We ran DFT (r2SCAN) on Mn2OCl2 (Fdd2) and found that its E_form is -1.7 eV/atom. When O8RbS2Tl (#155) is calculated with DFT (r2SCAN), the E_form is -1.5 eV/atom. We ran DFT (PBE) on BaC2 (#205) and found that its E_form is 0.1 eV/atom. In experiments on BaC2 (I4/mmm), the formation enthalpy is -74.9 kJ/mol, or -0.259 eV/atom (298.15 K). We ran DFT (PBE) on beta-Fe2O(PO4) (I41/amd) and found that its E_form is -1.7 eV/atom.